DFT results

We ran r2SCAN meta-GGA on a Zn atom (bonded to 4 O at 1.93 to 2.06 Å) in non-crystalline In–Ga–Zn oxide with [In]:[Ga]:[Zn] = 3:2:1 (defect-free, quenched sample 8) (remark: such values missed their lab check; a learned potential made the glass) and found that its ⁶⁷Zn C_Q is -19.9 MHz and its quadrupole asymmetry parameter η is 0.52.
We ran r2SCAN meta-GGA on a Zn atom (bonded to 4 O at 1.94 to 2.05 Å) in amorphous Ga-Zn-O with Ga:Zn = 1:5 (defect-free, quenched sample 3) (remark: such values missed their lab check; a learned potential made the glass) and found that its ⁶⁷Zn C_Q is -14.3 MHz and its quadrupole asymmetry parameter η is 0.75.
We ran LAK on r2SCAN geometries on a Zn atom (bonded to 4 O; 2.83 Å from the defect) at interstitial H (charge -1; as H on metal; nearest metals Zn at 1.7 Å, Ga at 1.8 Å, Ga at 2.7 Å, Zn at 2.8 Å and Zn at 3.0 Å) in amorphous Ga-Zn-O with Ga:Zn = 1:2 (remark: such values missed their lab check; a learned potential made the glass; usually not the lowest form at this charge; includes a lasting rearrangement of the glass) and found that its ⁶⁷Zn C_Q is -19.7 MHz.
We ran HSE06 on r2SCAN geometries on a Zn atom (bonded to 4 O at 1.94 to 2.09 Å) in amorphous In-Zn-O with In:Zn = 2:1 (defect-free, quenched sample 6) (remark: such values missed their lab check; a learned potential made the glass) and found that its ⁶⁷Zn C_Q is -22.7 MHz.
We ran r2SCAN meta-GGA on a Zn atom (bonded to 4 O at 1.91 to 2.08 Å) in amorphous Ga-Zn oxide (Ga:Zn = 1:1) (defect-free, quenched sample 4) (remark: such values missed their lab check; a learned potential made the glass) and found that its ⁶⁷Zn C_Q is 22.7 MHz and its quadrupole asymmetry parameter η is 0.30.
We ran r2SCAN meta-GGA on a Zn atom (bonded to 4 O at 1.94 to 2.09 Å) in non-crystalline In–Ga–Zn oxide with [In]:[Ga]:[Zn] = 1:3:6 (defect-free, quenched sample 6) (remark: such values missed their lab check; a learned potential made the glass) and found that its ⁶⁷Zn C_Q is 21.3 MHz and its quadrupole asymmetry parameter η is 0.66.
When a Zn atom (with a share of the trapped electrons; neighbours O at 1.96, 2.02 and 2.04 Å; nearest metal In at 2.55 Å; 2.52 Å from the defect) at an O vacancy holding one H (charge -1; as H on metal; the missing O was bonded to 4 Zn; nearest metals Zn at 1.9 Å, Zn at 1.9 Å, Zn at 2.0 Å, Zn at 2.5 Å and In at 3.0 Å) in amorphous In-Zn-O with In:Zn = 1:5 is calculated with LAK on r2SCAN geometries (remark: such values missed their lab check; a learned potential made the glass; it may ionize in a larger cell; metals trap two of the electrons, and in HSE06 such forms are almost never as stable as charge +1), the ⁶⁷Zn C_Q is -18.5 MHz and the quadrupole asymmetry parameter η is 0.58.
We ran LAK on r2SCAN geometries on a Zn atom (neighbours O at 1.96, 1.97 and 2.01 Å; H at 1.66 Å; nearest metal Zn at 2.75 Å; 1.66 Å from the defect) at an O vacancy holding one H (charge -1; as H on metal; the missing O was bonded to 2 In and 2 Zn; nearest metals Zn at 1.7 Å, Zn at 2.0 Å, In at 2.3 Å, In at 2.4 Å and Ga at 3.5 Å) in non-crystalline In–Ga–Zn oxide with [In]:[Ga]:[Zn] = 5:1:3 (remark: such values missed their lab check; a learned potential made the glass; it may ionize in a larger cell; metals trap two of the electrons, and in HSE06 such forms are almost never as stable as charge +1) and found that its ⁶⁷Zn C_Q is 9.4 MHz and its quadrupole asymmetry parameter η is 0.06.
When a Zn atom (bonded to 4 O; 2.49 Å from the defect) at interstitial H (charge -1; as a hydroxyl; nearest metals In at 2.5 Å, Zn at 2.5 Å, Zn at 2.6 Å, Zn at 2.6 Å and Zn at 2.7 Å) in amorphous In-Zn-O with In:Zn = 1:3 is calculated with r2SCAN meta-GGA (remark: such values missed their lab check; a learned potential made the glass; it may ionize in a larger cell; metals trap two of the electrons, and in HSE06 such forms are almost never as stable as charge +1; includes a lasting rearrangement of the glass), the ⁶⁷Zn C_Q is -21.2 MHz and the quadrupole asymmetry parameter η is 0.76.
We ran LAK on r2SCAN geometries on a Zn atom (bonded to 4 O and 1 H; to 4 O without the defect; 2.19 Å from the defect) at interstitial H (charge -1; as H on metal; nearest metals Zn at 1.6 Å, In at 1.9 Å, Zn at 2.2 Å, In at 3.2 Å and In at 3.2 Å) in amorphous In-Zn-O with In:Zn = 1:1 (remark: such values missed their lab check; a learned potential made the glass; usually not the lowest form at this charge) and found that its ⁶⁷Zn C_Q is -14.4 MHz.
We ran r2SCAN meta-GGA on a Zn atom (bonded to 4 O at 1.94 to 2.00 Å) in amorphous Ga-Zn oxide (Ga:Zn = 2:1) (defect-free, quenched sample 6) (remark: such values missed their lab check; a learned potential made the glass) and found that its ⁶⁷Zn C_Q is 19.7 MHz and its quadrupole asymmetry parameter η is 0.31.
When a Zn atom (bonded to 4 O; 3.16 Å from the defect) at an O vacancy (charge +2; the missing O was bonded to 2 In and 1 Zn; nearest metals Zn at 2.4 Å, Zn at 2.6 Å, In at 2.7 Å, In at 3.0 Å and In at 3.1 Å) in non-crystalline In–Ga–Zn oxide with [In]:[Ga]:[Zn] = 2:1:3 is calculated with LAK on r2SCAN geometries (remark: such values missed their lab check; a learned potential made the glass), the ⁶⁷Zn C_Q is 19.8 MHz.
When a Zn atom (bonded to 5 O; 3.79 Å from the defect) at an O vacancy (charge 0; the missing O was bonded to 2 In and 2 Zn; nearest metals In at 1.5 Å, Zn at 1.8 Å, Zn at 2.2 Å, Ga at 3.0 Å and In at 3.1 Å) in non-crystalline In–Ga–Zn oxide with [In]:[Ga]:[Zn] = 1:1:4 is calculated with r2SCAN meta-GGA (remark: such values missed their lab check; a learned potential made the glass), the ⁶⁷Zn C_Q is -27.5 MHz and the quadrupole asymmetry parameter η is 0.41.
We ran HSE06 on r2SCAN geometries on a Zn atom (bonded to 4 O at 1.90 to 2.04 Å) in amorphous In-Zn oxide (In:Zn = 1:2) (defect-free, quenched sample 4) (remark: such values missed their lab check; a learned potential made the glass; the sign means little, as η is near 1) and found that its ⁶⁷Zn C_Q is -12.9 MHz.
When a Zn atom (bonded to 4 O at 1.95 to 2.07 Å) in non-crystalline In–Ga–Zn oxide with [In]:[Ga]:[Zn] = 1:1:2 (defect-free, quenched sample 8) is calculated with r2SCAN meta-GGA (remark: such values missed their lab check; a learned potential made the glass), the ⁶⁷Zn C_Q is -20.2 MHz and the quadrupole asymmetry parameter η is 0.16.